RPBE ΔSCF on r2SCAN+rVV10 geometries predicts that a surface Mo atom (bonded to 10 Mo, and to C and O of the adsorbate; level with the adsorbate-free surface's top heavy atom; one of 3 alike) beside the adsorbed product of the step CoCp(CO)2 → Co(C5H5)(CO)* + CO* on clean Mo(110) (coverage = 0.89/nm2) (remark: its lab check passed, but had no case like this; the product may have lower forms) has a core-level Mo 3d5/2 binding energy (from the Fermi level, calibrated to one measured line) of 227.83 eV and a core-level Mo 3d5/2 binding-energy shift (relative to the substrate's own line) of -0.06 eV.